First-principles data

1. Rh(CH3CH(CH2)CH3)(CO)2* → Rh(CO)2* + CH3CH(CH2)CH3* on the Al/Rh-terminated RhAl(110) surface: rev-vdW-DF2 (remark: this method missed its lab check) forward activation barrier from the adsorbed reactant 0.54 eV
2. SiH2Cl2(ads) → SiHCl2(ads) + H(ads) on TiSi2(111) (C54 phase, Si termination, Si precoverage 8.8 nm⁻²), 1.36 nm² cell: r2SCAN+rVV10//rev-vdW-DF2 (remark: the same calculation in rev-vdW-DF2 missed its lab check on clean surfaces' barriers) forward activation barrier from the adsorbed reactant 0.90 eV, reverse barrier referenced to the products adsorbed separately 1.61 eV, E_TS − E(gas-phase reactant) 0.54 eV